compound	symmetry	case	functional	result
potassium lithium manganese phosphide KLiMn2P2	P4/nmm	element: Mn	DFT (r2SCAN)	V_zz(Mn) 2.53 10²¹ V/m²; Mn quadrupolar asymmetry parameter η_Q 0.11; magnitude of eQV_zz/h for ⁵⁵Mn 20.22 MHz; highest ⁵⁵Mn NQR frequency 6.05 MHz
EuNbO2N	P4/mmm	-	DFT (r2SCAN)	E_form -2.5 eV per atom
K2PH2	Imm2	-	DFT (PBEsol)	magnetic moment 0.0 μB/atom
Ca-Al compound CaAl2	P6/mmm	-	DFT (r2SCAN)	magnetic moment 0.0 μB/atom
sodium yttrium mercury oxide NaYHg2O4	C2/m	-	DFT (r2SCAN)	E_form -1.8 eV per atom
thallium palladium selenide TlPd2Se3	P-3m1	-	DFT (r2SCAN)	magnetic moment 0.0 μB/atom
Mg-Pd-Bi compound MgPd5Bi	P4/mmm	-	DFT (r2SCAN)	magnetic moment 0.0 μB/atom
RbNaTiO3	C2/c	-	r2SCAN+rVV10	volumetric mass density 3.86 g/cc; energy relative to the most stable decomposition products -20 meV per atom; cohesive energy per atom 5.28 eV per atom
potassium strontium cobalt fluoride KSrCoF6	C2/m	element: Co	r2SCAN+U+V	average Hubbard interaction ⟨U⟩ by the linear-response (LR) method at the r2SCAN level 6.32 eV; r2SCAN linear-response inter-site V averaged over the ligands 1.75 eV
bismuth gold sulfide BiAuS2	R-3m	-	DFT (r2SCAN)	magnetic moment 0.0 μB/atom
RbCuI4	P42/m	-	DFT (r2SCAN)	E_form -0.6 eV per atom
Na3AlH6	P21/c	-	DFT (r2SCAN)	modulus of rigidity 22 GPa; Young's modulus 54 GPa